First-principles data

rhombohedral AuKF6 in R-3 was studied in DD-r²SCANH with spin-orbit coupling, where its minimum direct energy gap less the fundamental gap with the dielectric-dependent hybrid DD-r²SCANH equals 0.03 eV. Be2SiO4 in I-42d was studied in DD-r²SCANH, where its minimum direct energy gap less the fundamental gap with the dielectric-dependent hybrid DD-r²SCANH equals 0.06 eV. Within DD-r²SCANH, tetragonal TiCrO5 in P4/n is found to have a minimum direct energy gap less the fundamental gap with the dielectric-dependent hybrid DD-r²SCANH of 0.30 eV. Within DD-r²SCANH with spin-orbit coupling, cubic AlCsSiO4 in F-43m is found to have a minimum direct energy gap less the fundamental gap with the dielectric-dependent hybrid DD-r²SCANH of 0.00 eV.